DFT results

We ran HSE06 ΔSCF on r²SCAN+rVV10 geometries on a surface Al atom (bonded to 3 N, and to N of the adsorbate; level with the adsorbate-free surface's top heavy atom; one of 2 alike) beside reacted SiMe2(NMe2)2 (split into C4H12NSi (on Al and N) and C2H6N (on Al)) on bare (10-10) face of AlN (coverage 1.08 per nm²) (remark: its lab check passed, but had no case like this; other products may be lower) and found that its core-level Al 2p3/2 binding-energy shift (relative to the substrate's own line) is 0.13 eV.

We ran r²SCAN with HSE06 band edges on a C interstitial in c-Si (remark: a lower state may be missing) and found that its highest stable charge is 1 e.

We ran RPA+rSE@PBEsol//r²SCAN+rVV10 on NH3 adsorbed on bare GaN(10-10) (coverage 1.01 per nm², intact) (remark: not checked against measurements) and found that its adsorption energy (negative if bound) is -1.54 eV.

When the gas-phase reaction MoHF3 → MoF2 + HF is calculated with r²SCAN-D4//PBE0-D3(BJ) (remark: not checked against measurements), the reaction enthalpy at 298 K is 226.6 kJ/mol.

When gaseous SiHBrI (name: bromoiodosilyl radical) is calculated with r²SCAN-D4//ωB97X-D3(BJ) (remark: not checked against measurements), the vertical ionization energy is 8.42 eV, the vertical electron affinity is 1.59 eV, the adiabatic electron affinity is 2.48 eV and the anion vertical detachment energy is 3.03 eV.

When MoCl5 adsorbed on a full inhibitor layer of benzotriazole (bound by benzotriazole → C6H5N3*; 2.0 per nm²) on clean (110) surface of tungsten (1.48 nm² cell) is calculated with transition-state theory on optB88-vdW//r²SCAN+rVV10 (remark: not checked against measurements; with estimated vibrations), the Arrhenius activation energy of molecular desorption (400 °C) is 1.88 eV, the log10 of the rate constant of molecular desorption in s⁻¹ (250 °C) is 0.5, the log10 of the rate constant of molecular desorption in s⁻¹ (400 °C) is 4.6 and the log10 of the rate constant of molecular desorption in s⁻¹ (550 °C) is 7.1.

We ran PBEsol + SOC + Landauer transport on Ag at the Σ11 (113)[1-10] STGB in fcc Ir (substituting for Ir, 8.16 solute atoms per nm²) (remark: the same calculation in r2SCAN missed its lab check on pure metals' clean boundaries; may not be converged) and found that its specific resistance added to the clean boundary's is 0.48 fΩ m², its specific resistance is 0.808 fΩ m², its mean electron reflection probability is 61.0 % and its Landauer conductance per area is 0.7548 ×10¹⁵ S/m².

We ran r²SCAN+rVV10 on layered hexagonal (held flat) ZnO with uncompensated vacancies on 2.08% of the O sites (stress-free, Zn48O47 cell) (remark: not checked against measurements) and found that its lattice constant a is 3.400 Å and its lattice constant c is 4.453 Å.

We ran PBE0-D3(BJ) on r²SCAN+rVV10 geometries on the reaction Si-O + H2O → Si-OH + H-O of one molecule with one Si-O bond in amorphous Si4O5N2 (at one 1.65 Å bond picked for a low transition state, with the attacked Si bonded to 2 O and 2 N, and the leaving O to 2 Si at an angle of 91° to the bond) (remark: a learned potential made the glass; the highest of 2 saddles) and found that its theoretical gap of the cell at Γ (at the transition state) is 6.05 eV.

We ran HSE06 on ZrReSi in P-62m, #189 (r2SCAN structure) and found that its product ρλ of resistivity and mean free path (constant mean free path, along a) is 61.1 ×10⁻¹⁶ Ω m², its product ρλ of resistivity and mean free path (constant mean free path, along c) is 21.0 ×10⁻¹⁶ Ω m² and its product ρλ of resistivity and mean free path (constant mean free path, from the conductivity's mean over directions) is 37.3 ×10⁻¹⁶ Ω m².

We ran LAK on D03 LaMg3 (r2SCAN structure) and found that its ballistic conductance per area (across the (001) plane) is 0.399 ×10¹⁵ S/m², its ballistic conductance per area (across the (110) plane) is 0.422 ×10¹⁵ S/m² and its ballistic conductance per area (across the (111) plane) is 0.433 ×10¹⁵ S/m².

When a surface Ru atom (bonded to 9 Ru, and to Cl of the adsorbate; 1.2 Å below the adsorbate-free surface's top heavy atom; one of 3 alike) beside reacted WOCl4 (split into Cl3OW (on O and Ru) and Cl (on Ru)) on O-precovered Ru(0001) (0.25 ML, hcp sites, 2×2) (coverage 0.99 per nm²) is calculated with PBEsol ΔSCF on r²SCAN+rVV10 geometries (remark: its lab check passed, but had no case like this; other products may be lower), the core-level Ru 3d5/2 binding energy (from the Fermi level, calibrated to one measured line) is 279.71 eV and the core-level Ru 3d5/2 binding-energy shift (relative to the substrate's own line) is -0.28 eV.

When polar orthorhombic (Pca21) HfO2 with La on 3.12% of the cation sites, Gd on 3.12% of the cation sites and compensating vacancies on 1.56% of the O sites (stress-free, one quasi-random Hf30LaGdO63 cell, lowest unconstrained path found for polarization reversal in 32 formula units) is calculated with GGA-PBEsol (remark: not checked against measurements), the switching barrier is 45.8 meV per formula unit.

We ran DD-PBE0 on N_O in a-InGaZnO4 (cooling rate 3 K/ps) (at an O site originally bonded to Ga at 1.87 Å, Zn at 2.06 Å, In at 2.12 Å) (remark: a learned potential made the glass; not checked against measurements, and a related check on crystals missed; a single hole may be bound too weakly; one site in one model) and found that its effective correlation energy U is -0.23 eV.

When Zn incorporated on the Ga sublattice in 3C-GaP (charge -1, no free-carrier scattering, 1e20 defects/cm³) is calculated with HSE06 (partly with r²SCAN force constants) + T-matrix and Boltzmann transport (remark: the same calculation in r2SCAN missed its lab check on dopants that give free carriers; the defect's scattering is probably a little low), the reduction of the lattice thermal conductivity at 300 K is 16 % and the added thermal resistivity at 300 K is 1.7 m K/kW.

We ran scalar-relativistic MP2 on a free pair of neutral gallium atoms (lowest electronic state found, relative to the separate atoms) (remark: not checked against measurements) and found that its interaction energy (2.2 Å apart) is -1.165 eV.

We ran r²SCAN on polar orthorhombic (space group No. 29) ZrO2 co-substituted with Ga (3.12% of cation sites) and Sc (3.12% of cation sites) plus compensating O-site vacancies (1.56% of O sites) (stress-free, one quasi-random Zr30GaScO63 cell, single domain, axis 1 the long one and 3 along the polarization as counted from fluorite) (remark: not checked against measurements) and found that its piezoelectric constant e33 is -1.22 C/m², its piezoelectric constant e31 is -1.69 C/m², its piezoelectric constant e32 is -1.75 C/m², its piezoelectric constant e15 is -0.25 C/m² and its piezoelectric constant e24 is 0.77 C/m².

We ran rev-vdW-DF2 on an ordered monolayer of the thiol C18H38S (R-SH → RS* + ½ H2, R = octadecyl) on pristine (100) facet of Cu (3.94 molecules per nm², 1 per cell) (remark: this kind of calculation missed its lab check; without the metal adatoms that real thiolates bind) and found that its monolayer thickness (from the uncoated surface's top atom to the molecules', not counting H) is 17.4 Å.

We ran DLPNO-CCSD(T)/CBS//B3LYP-D4 plus ωB97M-V/SMD solvation on the aqueous reaction H2O + [Si(OH)3(OIn(OH)3)]⁻ → Si(OH)4 + [In(OH)4]⁻ (undissociated molecules at 1 mol/L in pure water, no explicit solvent) (remark: checked against only a few measurements) and found that its Gibbs energy of reaction at 25 °C is 22.1 kJ/mol.

We ran RPBE on r²SCAN geometries on an additional rhodium atom in the amorphous Ru46W28N26 matrix (relaxed from the largest voids, mean over sites) (remark: not checked against measurements; a learned potential made the glass; the glass settled further at some sites) and found that its solution energy (against bulk Rh) is 0.61 eV.

We ran r²SCAN on an O vacancy (charge +1; the missing O was bonded to 2 In and 1 Ga; nearest metals In at 1.7 Å, Ga at 2.0 Å, In at 2.3 Å, In at 3.0 Å and In at 3.4 Å) in amorphous In-Ga-Zn oxide (In:Ga:Zn = 3:1:1) (remark: not checked against measurements; a learned potential made the glass; it may ionize in a larger cell; this form is never the stable one in HSE06) and found that its standard deviation of the whole ESR pattern from In, Ga and H hyperfine splittings is 165.8 mT, its standard deviation of the whole ESR pattern from In, Ga and H hyperfine splittings (without the nucleus that adds most) is 36.9 mT and its participation ratio of the spin (as a share of a cell of about 170 atoms) is 0.074.

We ran r²SCAN + transition-state theory with r²SCAN vibrations on Al_ads on Al-terminated D0_22-Al3Ta(101) (ideal cut, lowest-energy termination) (remark: this method missed its lab check on pure metals' adatoms; this ideal face wouldn't be stable in equilibrium) and found that its log10 of the defect's own diffusion coefficient in cm²/s at 300 °C (across [010]) is -12.7.

We ran r²SCAN+rVV10 on a free-standing (101) film of 6 cation layers cut from polar orthorhombic (Pca21) HfO2 (polar axis c, bare) (remark: not checked against measurements; it may have no barrier to the lower form; only metastable) and found that its mean bond length of O bound to 2 cations (at the polarization's negative face) is 1.98 Å, its mean Bader charge of O bound to 2 cations (at the polarization's negative face) is -1.24 e, its mean bond length of O bound to 3 cations (at the polarization's negative face) is 2.11 Å and its mean Bader charge of O bound to 3 cations (at the polarization's negative face) is -1.30 e.

We ran GGA-PBEsol on yttrium-doped zinc blende GaN, 50 at.% on the cation sublattice (stress-free, one quasi-random Ga24Y24N48 cell) (remark: not checked against measurements) and found that its energy relative to the wurtzite phase is 125.6 meV per formula unit.

When randomly placed Al vacancies in Ru2Al3 in I4/mmm, #139 (6.0 per 100 lattice sites, or 10% of the Al sites) is calculated with r²SCAN on PBEsol geometries, the rough share of the projected density of states at the Fermi level (on Al) is 4 % and the rough share of the projected density of states at the Fermi level (on Ru) is 96 %.

When an unsupported 6-cation-layer (100) slab cleaved from ferroelectric o-ZrO2 (Pca21) (polar axis c, with 2 HF taken up on each face per 26 Å² cell) is calculated with r²SCAN on r²SCAN+rVV10 geometries (remark: not checked against measurements; sensitive to the arrangement of H), the magnitude of the difference between its faces' vacuum levels is 0.00 eV.

We ran ωB97M-V/SMD//B3LYP-D4 on the aqueous cleavage of the Si-N bond of Si(NH2)3-N(SiH3)2 (a cluster model of silicon nitride) by HF with H3PO4 (3 further explicit waters, etchant at 1 mol/L, its parts already together, associative path) (remark: this method missed its lab check) and found that its Gibbs energy of the reactant complex relative to the separated reactants (25 °C) is 1.2 kJ/mol, its Gibbs energy of the first transition state relative to the separated reactants (Si-F forms, 25 °C) is 3.9 kJ/mol, its Gibbs energy of the first intermediate relative to the separated reactants (adduct, 25 °C) is -49.0 kJ/mol, its Gibbs energy of the second intermediate relative to the separated reactants (adduct, 25 °C) is -72.6 kJ/mol, its Gibbs energy of the third transition state relative to the separated reactants (Si-O forms and 2 H transfers, 25 °C) is -33.9 kJ/mol and its Gibbs energy of the third intermediate relative to the separated reactants (adduct, 25 °C) is -134.9 kJ/mol.

We ran HSE06-D3(BJ)//r²SCAN+rVV10 on the reaction SiH2Cl2(g) → SiHCl2* + H* (dissociative adsorption) at the two atoms of one dimer (bare Si and bare Si) on clean Si0.25Ge0.75(001)-2×1 (2.51 nm² cell) (remark: not checked against measurements; one random arrangement of the alloy) and found that its adsorption energy before reaction (negative if bound) is -0.58 eV and its reaction energy (from the separated reactants to the product) is -2.45 eV.

We ran PBE0-D3(BJ) on the gas-phase reaction W(CO)5(PMe3) → W(CO)5 + PMe3 and found that its W-P distance to the leaving ligand in the reactant is 2.495 Å, its total Wiberg-Mayer bond order to the leaving ligand is 0.49, its relaxed force constant of the bond that breaks is 151 N/m, its Bader charge on the leaving ligand in the reactant is 0.17 e and its electronic dissociation energy to unrelaxed fragments is 249 kJ/mol.

We ran transition-state theory on optB88-vdW//r²SCAN+rVV10 on the reaction [C4H9O3P]H* + Ru(EtCp)(dmpd) → [C4H9O3P]Ru(EtCp)* + Hdmpd (Ru(EtCp)(dmpd) = (2,4-dimethylpentadienyl)(ethylcyclopentadienyl)ruthenium) at a full inhibitor layer of butylphosphonic acid (bound by BuPO3H2 + OH* → PC4H10O3* + H2O; 3.4 per nm²), less one molecule per cell, on amorphous SiO2 film surface with an areal OH density of 4.1/nm² (1.45 nm² cell, gas at 10 Pa) (remark: not checked against measurements; from a constrained structure, not a true saddle; one patch of a glass that a learned potential made; the slab has a lower form; with estimated vibrations) and found that its Arrhenius activation energy of the reaction from the adsorbed state (250 °C) is 0.75 eV, its log10 of the rate constant of the reaction from the adsorbed state in s⁻¹ (250 °C) is 6.1, its log10 of the reverse rate constant in s⁻¹ (250 °C) is 2.6 and its log10 of the reaction probability per collision (250 °C) is -2.5.

We ran RPBE//r²SCAN+rVV10 on the etch step *Al + *OH + HBr(g) → *Al-Br + H2O(g) (HBr turning OH into H2O) on hydroxylated α-Al2O3(1-102), with 4.1 terminal OH and 4.1 bridging OH per nm² (1.22 nm² cell) (remark: not checked against measurements; a better way to the gas may need less; no saddle was found) and found that its overall barrier (largest rise from any state to a later one, desorption included) is 0.88 eV.

When Li2PdSb in F-43m, #216 is calculated with GGA-PBEsol, the lattice constant a is 6.294 Å.